Computed values

When an O atom (bonded to 2 In, 1 Ga and 1 Zn; 3.96 Å from the defect) at interstitial H (charge +1; as a hydroxyl; nearest metals Zn at 2.3 Å, Ga at 2.4 Å, Zn at 2.4 Å, In at 2.6 Å and Zn at 2.7 Å) in amorphous InGaZnO4 (cooled at 3 K/ps) is calculated with LAK on r2SCAN geometries (remark: such values missed their lab check; a learned potential made the glass; the sign means little, as η is near 1), the quadrupole coupling C_Q of ¹⁷O is -3.24 MHz. When Si on N's site in wurtzite AlN (P63mc) (charge 0, spin 1/2, about C1 symmetry, nucleus: Al with 4 N at 1.87 to 1.90 Å, 4.84 Å from the atom with the most spin, mean of 2 alike) is calculated with DD-PBE0 on HSE06 geometries, the net spin on the atom (in its Voronoi cell) is 0.006 electrons. When cyclo[CH2CH2CHCHCH2CHCHCH] on the Si termination of PtSi(011) (axis setting b < a < c) is calculated with optB88-vdW//rev-vdW-DF2 (remark: the same calculation in rev-vdW-DF2 missed its lab check; the surface itself rearranges), the formation energy (against CH4(g) and H2(g)) is 6.40 eV. We ran rev-vdW-DF2//r2SCAN+rVV10 on the reaction Hacac → acac* + H* (by O-H scission; Hacac = acetylacetone (enol)) on bare Pt(111) (1.07 nm² cell) (remark: not checked against measurements; its electronic state is in doubt) and found that its reaction energy (from the separated reactants to the adsorbed products) is -0.58 eV. We ran PBE0-D3(BJ) on the gas-phase reaction B(tBu)3 → BH(tBu)2 + Me2C=CH2 (remark: not checked against measurements) and found that its reaction enthalpy at 298 K is 38.5 kJ/mol and its reaction entropy at 298 K and 1 bar is 211 J/(mol K). When Ba dissolved interstitially in amorphous silicon nitride SiN:H with 20% H (net charge +1, mean of per-cell minimum-energy sites) is calculated with r2SCAN (remark: this method missed its lab check; the glass is a bond-switching model; charge or spin leaves the guest in some cells), the distance from Ba to its nearest atom is 2.62 Å. We ran LAK + Landauer transport on the CsCl-type RuAl(110) / about 5 Å of melt-quenched TiN / CsCl-type RuAl(110) junction (the lowest in energy of 3 small samples, listed from the bottom up, close-packed rows parallel) (remark: the same calculation in r2SCAN missed its lab check on sharp joins of pure metals; a learned potential made the glass; the film has reacted with the leads) and found that its specific resistance is 5.80 fΩ m², its mean electron reflection probability is 88.7 % and its Landauer conductance per area is 0.1529 ×10¹⁵ S/m². When P-doped 2H-MoS2 (P63/mmc, 6.25% of S sites substituted, 2.3×10²¹ cm⁻³) (layered bulk, neutral dopants in a periodic supercell, undoped r2SCAN+rVV10 lattice parameters, without SOC) is calculated with HSE06 on r2SCAN+rVV10 geometries (remark: not checked against measurements), the shift on doping of the lowest level into which the valence band edge splits is -0.683 eV, the spectral weight of the lowest level into which the valence band edge splits is 17 %, the shift on doping of the second-lowest level into which the valence band edge splits is 0.468 eV and the spectral weight of the second-lowest level into which the valence band edge splits is 80 %. When RuO3(OH)* dissociation to RuO4* + H* at the (10-11) surface of ruthenium is calculated with harmonic transition-state theory on rev-vdW-DF2 (remark: this method missed its lab check on barriers; a bond is so stretched that an adsorbate may be little more than its pieces; the barrier may be far too high, as the path may not begin at the reactant's lowest pose), the log10 of the forward rate constant in s⁻¹ (200 °C) is 1.1, the log10 of the forward rate constant in s⁻¹ (300 °C) is 3.3 and the log10 of the forward rate constant in s⁻¹ (400 °C) is 4.8. We ran HSE06 on a nearest-neighbor C_N–C_Si pair in β-N4Si3 (charge +2, spin 1/2, on the N site with 3 Si at a mean 1.73 Å, about Cs symmetry, nucleus: Si with 4 N at 1.71 to 1.74 Å, 2.78 Å from the atom with the most spin, mean of 2 alike) (remark: the isotropic part lacks core polarization) and found that its isotropic ²⁹Si hyperfine coupling a is -69.3 MHz and its axial ²⁹Si hyperfine coupling b (A∥ = a + 2b) is -5.01 MHz. We ran r2SCAN+rVV10 on the etch step (*O)2(*SiH)SiH + HCl(g) → (*O)2SiHCl + *SiH2 (HCl breaking the Si-Si dimer bond; O inserted in two of its back bonds) on silicon (100)-(2×1) with a single hydrogen on each dimer atom (cell area 1.18 nm²) (remark: not checked against measurements) and found that its adsorption energy before reaction (negative if bound) is -0.12 eV and its reaction energy (from the separated reactants to the product) is -1.51 eV. We ran PBEsol on the Σ59 (7-13)[11-2] symmetric tilt grain boundary in fcc Ir (remark: not checked against measurements) and found that its work of separation is 4.93 J/m². When Cu(CH3N(CH3)CH2CH(CH2)O)(dmap) adsorbed on Al-terminated θ-CuAl2(001) (dmap: 1-dimethylamino-2-propoxide) is calculated with rev-vdW-DF2 (remark: a bond is so stretched that an adsorbate may be little more than its pieces), the shortest bond from adsorbate Cu to surface Cu is 2.46 Å, the shortest bond from adsorbate Cu to surface Al is 2.54 Å, the shortest bond from adsorbate C to surface Al is 2.03 Å, the shortest bond from adsorbate O to surface Al is 1.79 Å, the shortest bond from adsorbate N to surface Al is 2.30 Å and the longest C-C bond length within the adsorbate is 1.54 Å. We ran ωB97M-V//ωB97X-D3(BJ) on the gas-phase dissociation 2-C4F8⁻ → CF3CFCFCF2⁻ + F (parent molecule: (E)-octafluoro-2-butene) (remark: not checked against measurements; the ion is twisted about the double bond) and found that its dissociation energy at 0 K is 3.65 eV. We ran HSE06 on Y_Si in 4H-CSi (polytype: 4H, site: Si (k), charge: 0, electron spin: 1/2, symmetry: ~Cs) and found that its net spin on all the C atoms is 0.89 electrons, its net spin on all the Si atoms is 0.03 electrons and its net spin on all the Y atoms is 0.09 electrons. We ran ωB97M-V without VV10//ωB97X-D3(BJ) on gaseous Co(PF3)2 (name: bis(trifluorophosphine)cobalt) (remark: not checked against measurements) and found that its mean static electronic polarizability is 13.1 Å³.